DFT results

Si(001)–Si4O5N2 interface, Si atom (bonded to 1 F at 1.58 Å, 2 O at 1.64 to 1.66 Å and 1 N at 1.76 Å; bonded to the added F; 2.4 Å into the amorphous Si4O5N2 from the interface) at an O vacancy with added F (charge -1; 2.1 Å into the amorphous Si4O5N2 from the interface) in a stack
functional: r²SCAN ΔSCF on HSE06 geometries
remark: atoms' shifts narrowly missed their lab check; one small model of the interface; the frozen core made Si's shifts 12% too large in test molecules; includes this model's interface dipole
core-level Si 2p binding-energy shift (relative to the mean line inside the Si without the defect): 3.93 eV

SiO2 on the polar faces of 4H-SiC, Si atom (bonded to 3 O at 1.63 to 1.64 Å and 1 Si at 2.41 Å; 1.4 Å from the defect's centre; 2.6 Å into the amorphous SiO2 from the interface at the Si face (0001) of 4H-SiC) at an O vacancy (charge 0; 2.7 Å into the amorphous SiO2 from the interface at the Si face (0001) of 4H-SiC) in a stack
functional: r²SCAN ΔSCF on HSE06 geometries
remark: atoms' shifts narrowly missed their lab check; one small model of the interface; the frozen core made Si's shifts 12% too large in test molecules
core-level Si 2p binding-energy shift (relative to the same atom without the defect): -0.70 eV

HfO2/SiO2 on Si0.75Ge0.25(001) strained to Si, Si atom (bonded to 1 O at 1.67 Å, 1 C at 1.86 Å, 1 Si at 2.32 Å and 1 Ge at 2.33 Å; bonded to the added C; 0.7 Å into the Si0.75Ge0.25 from the Si0.75Ge0.25/SiO2 interface at the channel's upper face) at a Si dangling bond (backed by one Ge, one O and one Si) with added CH3 (charge 0; 0.2 Å into the amorphous SiO2 from the Si0.75Ge0.25/SiO2 interface at the channel's upper face) in a stack
functional: HSE06 ΔSCF
remark: atoms' shifts narrowly missed their lab check; one small model of the interface; the alloy is an ordered stand-in; the frozen core made Si's shifts 12% too large in test molecules
core-level Si 2p binding-energy shift (relative to the mean line inside the Si0.75Ge0.25 without the defect): 0.89 eV

SiO2 over Si3N4, Si atom (bonded to 4 N at 1.66 to 1.74 Å; 3.1 Å from the defect's centre; 6.8 Å into the amorphous Si3N4 from the other interface) at an N vacancy (charge -3; 4.6 Å into the amorphous Si3N4 from the interface) in a stack
functional: r²SCAN ΔSCF on HSE06 geometries
remark: atoms' shifts narrowly missed their lab check; one small model of the interface; atoms move off their sites; the frozen core made Si's shifts 12% too large in test molecules
core-level Si 2p binding-energy shift (relative to the mean line inside the amorphous Si3N4 without the defect): -2.44 eV

SiO2 on Si0.5Ge0.5(001) strained to Si, Si atom (bonded to 1 H at 1.46 Å and 3 O at 1.62 to 1.64 Å; bonded to the added H; 2.0 Å into the amorphous SiO2 from the interface) at interstitial H (charge 0; spin moment 1 μB; 1.8 Å into the amorphous SiO2 from the interface) in a stack
functional: HSE06 ΔSCF
remark: atoms' shifts narrowly missed their lab check; one small model of the interface; the alloy is an ordered stand-in; the mean of any spin-split line; the frozen core made Si's shifts 12% too large in test molecules
core-level Si 2p binding-energy shift (relative to the same atom without the defect): 0.18 eV

SiO2 on Si(001) under 1.5% biaxial tension, Si atom (bonded to 1 O at 1.66 Å and 3 Si at 2.34 to 2.39 Å; 2.4 Å from the defect's centre; 3.5 Å into the Si from the interface) at a Si vacancy (charge +2; 2.1 Å into the Si from the interface) in a stack
functional: PBEsol ΔSCF on HSE06 geometries
remark: atoms' shifts narrowly missed their lab check; one small model of the interface; atoms move off their sites; the frozen core made Si's shifts 12% too large in test molecules
core-level Si 2p binding-energy shift (relative to the same atom without the defect): 1.30 eV
initial-state part of the Si 2p shift (relative to the same atom without the defect): 1.19 eV
final-state (screening) part of the Si 2p shift (relative to the same atom without the defect): 0.11 eV

4H-carborundum, defect pair of carbon on the silicon site and carbon-site nitrogen, 4H polytype, charge -1, on the Si site with 4 C at 1.88 to 1.89 Å and the C site with 4 Si at 1.88 to 1.90 Å, atom: Si with 1 N at 1.77 Å and 3 C at 1.88 to 1.89 Å, 1.8 Å from the defect
functional: HSE06 ΔSCF on r²SCAN geometries
remark: such values missed their lab check; the frozen core may make Si's shifts 10 to 20% too large
core-level Si 2p binding-energy shift (relative to the same site in the perfect crystal): -0.01 eV
core-level Si 2p binding-energy shift (relative to the mean over Si's sites in the perfect crystal): 0.01 eV